DFT-LDA run on Hf5Ga (#65), (010) face, 19.6 Å film (remark: doubtful: it includes the strain energy of another functional's geometry) finished: specific surface energy = 2.12 J m⁻²
mBEEF run on RbI3 (#62), (010) face, 13.1 Å film (remark: doubtful: it includes the strain energy of another functional's geometry) finished: specific surface energy = 0.06 J m⁻²